Computed values

As for Si in plane 1 (site 1, with 2 Ge and 2 Si as neighbours) at a contact of amorphous Ti0.50(Si,Ge)0.50 on Si0.5Ge0.5, sample 11
functional: PET-MAD (a learned potential, unrelaxed)
bulk-to-site segregation energy: -0.232 eV